Calculations on 4H-SiC (P63mc) with V on 1.56% of the Si sites (7.6×10²⁰ cm⁻³) (periodic array of neutral dopants, site beside 4 C (quasi-cubic), at the undoped r2SCAN lattice, site symmetry m, no spin-orbit coupling) with HSE06 on r2SCAN geometries (remark: not checked against measurements; another form is close in energy, and other methods may prefer it) yield a mean energy of the lowest majority-spin V d level in the conduction band (above the valence band edge) of 3.34 eV, a bottom of the lowest majority-spin V d level in the conduction band (above the valence band edge) of 3.13 eV, a top of the lowest majority-spin V d level in the conduction band (above the valence band edge) of 3.62 eV, a filling of the lowest majority-spin V d level in the conduction band of 0.0 % and a share on V of the lowest majority-spin V d level in the conduction band of 50 %.